Computed values

ordered HgTe0.5Se0.5 (P-4m2, no. 115) by GGA-PBE (remark: doubtful) => G_VRH 11.41 GPa, E_Hill 31.07 GPa, ν (Hill average) 0.362, vL (polycrystal) 2.671 km s⁻¹, shear sound speed (polycrystalline) 1.243 km s⁻¹, ΘD (elastic) 128.4 K
ZrMoN2 (P-6m2) by PET-MAD-S 1.6 (machine-learned potential) => G_VRH 148.9 GPa, E_Hill 363.7 GPa, C11 419.2 GPa, C12 146.9 GPa, C13 88.17 GPa, C33 472.6 GPa
BaAsBr (Cc, no. 9) by PET-OMat-S (machine-learned potential) => G_VRH 8.36 GPa, E_Hill 22.65 GPa, ν (Hill average) 0.355, vL (polycrystal) 2.852 km s⁻¹, shear sound speed (polycrystalline) 1.353 km s⁻¹, ΘD (elastic) 138.0 K
Au2CuSn3 (P-3m1, no. 164) by SevenNet-0 (machine-learned potential) => G_VRH 11.98 GPa, E_Hill 34.06 GPa, C11 84.96 GPa, C12 69.62 GPa, C13 61.74 GPa, C33 97.18 GPa